Simulation summary

PBEsol run on AuAg6Zn2(001) slab (space group C2/m, #12), 9.5 Å thin film finished: γ_surf = 1.12 J m⁻²
r2SCAN+rVV10 run on NiCu8(001) slab (space group I4/mmm, #139), 5.3 Å thin film finished: γ_surf = 2.15 J m⁻²
r2SCAN+SOC run on MoPt2Cu(110) slab (space group P4/mmm, #123), 5.8 Å thin film (remark: doubtful: it includes the strain energy of another functional's geometry) finished: γ_surf = 2.48 J m⁻²
r2SCAN+SOC run on K2NaIrH6(110) slab (space group Fm-3m, #225), 5.7 Å thin film finished: γ_surf = 0.48 J m⁻²
PBEsol run on V3W2Mo3 (space group Immm), (010) surface, 6.5 Å film finished: γ_surf = 3.31 J m⁻²
LDA run on SrAuAs(11-20) slab (space group P63/mmc, #194), 11.1 Å thin film (remark: doubtful: it includes the strain energy of another functional's geometry) finished: γ_surf = 1.08 J m⁻²
PBEsol run on CsVMo2O8(10-10) slab (space group P-3m1, #164), 4.9 Å thin film finished: γ_surf = 1.37 J m⁻²
WC run on PdNi(001) slab (space group C2/m, #12), 13.0 Å thin film (remark: doubtful: it includes the strain energy of another functional's geometry) finished: γ_surf = 2.19 J m⁻²
PBEsol run on XA-type Mn2FeAl(110) slab, 8.0 Å thin film (remark: doubtful) finished: γ_surf = 2.58 J m⁻²
r2SCAN+D4 run on MgZn5O6(100) slab (space group C2/m, #12), 19.1 Å thin film finished: γ_surf = 1.05 J m⁻²
HSE06 run on Fe5Co2Pt2Ni(110) slab (space group P4mm, #99), 5.7 Å thin film (remark: doubtful: it includes the strain energy of another functional's geometry) finished: γ_surf = 2.17 J m⁻²
WC run on MgHg3ZnTe5(11-20) slab (space group R3m, #160), 9.1 Å thin film (remark: doubtful: it includes the strain energy of another functional's geometry) finished: γ_surf = 0.26 J m⁻²
r²SCAN run on La2Ni2Ga(100) slab (space group Cmmm, #65), 7.9 Å thin film finished: γ_surf = 1.13 J m⁻²
r2SCAN+D4+SOC run on Ba2BiI(11-20) slab (space group R-3m, #166), 12.6 Å thin film (remark: doubtful: it includes the strain energy of another functional's geometry) finished: γ_surf = 0.54 J m⁻²
SG4 run on PtNiZn3 (space group C2/c), (001) surface, 6.4 Å film (remark: doubtful: it includes the strain energy of another functional's geometry) finished: γ_surf = 1.49 J m⁻²
MACE-MPA-0 (machine-learned potential) run on YPtAl(010) slab (space group Pnma, #62), 6.6 Å thin film finished: γ_surf = 1.31 J m⁻²
HSEsol run on V3AsN (space group Cmcm), (110) surface, 8.8 Å film (remark: doubtful: it includes the strain energy of another functional's geometry) finished: γ_surf = 2.12 J m⁻²
PBEsol run on CrRh2(0001) slab (space group P63/mmc, #194), 6.4 Å thin film finished: γ_surf = 1.72 J m⁻²
r2SCAN+rVV10 run on ZrTiN(010) slab (space group C2/m, #12), 7.9 Å thin film finished: γ_surf = 2.54 J m⁻²
LDA run on KCl2 (space group C2/m), (010) surface, 6.5 Å film (remark: doubtful: it includes the strain energy of another functional's geometry) finished: γ_surf = 0.33 J m⁻²
PBEsol run on Sc3Zn2Ga(110) slab (space group P4/mmm, #123), 7.0 Å thin film finished: γ_surf = 1.44 J m⁻²
PBEsol run on Y5N(11-20) slab (space group R-3m, #166), 3.5 Å thin film finished: γ_surf = 1.21 J m⁻²
LDA run on InNiSb(110) slab (space group F-43m, #216), 6.6 Å thin film finished: γ_surf = 0.99 J m⁻²
PET-OMat-S (machine-learned potential) run on CuFeSb(100) slab (space group P4/nmm, #129), 5.8 Å thin film finished: γ_surf = 1.03 J m⁻²
HISS+SOC run on Ti2Ni2AlBi(110) slab (space group I-42d, #122), 6.2 Å thin film (remark: doubtful: it includes the strain energy of another functional's geometry) finished: γ_surf = 1.91 J m⁻²
LDA run on Zr4Co(010) slab (space group Ibam, #72), 18.9 Å thin film (remark: doubtful: it includes the strain energy of another functional's geometry) finished: γ_surf = 1.76 J m⁻²
PBEsol run on CaLaYAg (space group P4mm), (110) surface, 7.7 Å film finished: γ_surf = 0.82 J m⁻²
r2SCAN+rVV10 run on CoPt2Al4(10-11) slab (space group R-3m, #166), 10.7 Å thin film (remark: doubtful: it includes the strain energy of another functional's geometry) finished: γ_surf = 2.18 J m⁻²
PET-OMat-S (machine-learned potential) run on Bi (bismuth) (space group P63/mmc, #194), (11-20) facet, 10.7 Å thin film finished: γ_surf = 0.27 J m⁻²; vs experiment: Bi (phase not stated): mean surface energy 0.55 J/m² (523 K)
r²SCAN run on BaAs3(010) slab (space group P21/c, #14), 15.7 Å thin film finished: γ_surf = 0.47 J m⁻²
r²SCAN run on VPd7 (space group I4/mmm), (100) surface, 9.7 Å film (remark: doubtful) finished: γ_surf = 1.77 J m⁻²
HSE06 run on Zr3Fe2Ir(110) slab (space group P4/mmm, #123), 4.5 Å thin film (remark: doubtful: it includes the strain energy of another functional's geometry) finished: γ_surf = 1.51 J m⁻²